Crystal; Symmetry; System; Theory; Remark; Substitution energy [eV]
ScLuAl2O6; P-3m1; chlorine-on-oxygen substitution (site 1 of 3), 1 of 18 replaced; PBE+rVV10L; doubtful: it includes the strain energy of another functional's geometry; 5.60
D022 VAl3; -; germanium-on-aluminum substitution (site 2 of 2), 1 of 27 replaced; optB88-vdW; doubtful: it includes the strain energy of another functional's geometry; 0.72
MoN; P63/mmc; phosphorus-on-nitrogen substitution, 1 of 16 replaced; DFT-PBE; doubtful: it includes the strain energy of another functional's geometry; 1.73
Nowotny–Juza LiZnN; -; mercury-on-lithium substitution, 1 of 16 replaced; PET-OMAD-S (machine-learned potential); -; 4.84
Hg2STe; R3m; antimony-on-tellurium substitution, 1 of 7 replaced; PET-OMAD-S (machine-learned potential); -; 0.78
InGaAl2O6; R3; Cd substituting for In, 1 in 4; WC; doubtful: it includes the strain energy of another functional's geometry; 3.07
RhPtNiAl3; C2; gold-on-nickel substitution, 1 of 4 replaced; MACE-MPA-0 (machine-learned potential); -; 0.83
Ga3AsSb2; Cm; zinc-on-gallium substitution (next to 2 As and 2 Sb), 1 of 15 replaced; DFT-PBEsol; -; 0.35
ScAlN2; C2/m; silicon-on-aluminum substitution (site 2 of 2), 1 of 6 replaced; DFT-PBE; -; 1.90
NaSi; C2/c; germanium-on-silicon substitution (site 1 of 2), 1 of 16 replaced; PET-OMat-S+D3(BJ) (machine-learned potential); -; -0.27
WMoSTe3; P3m1; bromine-on-sulfur substitution, 1 of 4 replaced; DFT (LDA); doubtful: it includes the strain energy of another functional's geometry; 0.82
PbSn; R-3m; indium-on-lead substitution, 1 of 16 replaced; DFT-PBE; doubtful: it includes the strain energy of another functional's geometry; -0.12
L12 NiPt3; -; manganese-on-nickel substitution, 1 of 8 replaced; DFT-PBEsol; doubtful; -1.02
B2 ScAg; Pm-3m; Ti substituting for Sc, 1 in 16; DFT-PBE; -; 1.13
Ge2As2Te5; P-3m1; Bi substituting for Ge, 1 in 8; DFT (LDA); -; 0.28
In2SbAs; P-4m2; tin-on-indium substitution, 1 of 16 replaced; PET-OMAD-S (machine-learned potential); -; 0.30